First-principles data

| formula | space group | case | observed | functional | result |
|---|---|---|---|---|---|
| Ag3Zn4Al2 | C2/m | neutral Ag vacancy (next to 2 Ag, 4 Al and 6 Zn), 36-atom cell | - | r2SCAN | DOS near EF (about ±0.4 eV) 0.307 states/eV per atom |
| GaSiO3 | P-31m | - | - | MACE-MPA-0+D3(BJ) (machine-learned potential) | lowest zone-center optical phonon frequency (negative if imaginary) 175.6 cm^-1 |
| full-Heusler Co₂MnSi | - | - | ordered moment 3.6 μB (L21, for Mn) | optB86b-vdW | DOS near EF (about ±0.4 eV) 0.388 states/eV per atom; spin polarisation near the Fermi level 61.67 %; max. atomic spin moment ms 2.942 μ_B |
| rhombohedral Y₂GeCl₂ | R-3m, No. 166 | sheet, 3 ML | - | vdW-DF2 | ionisation energy 4.77 eV |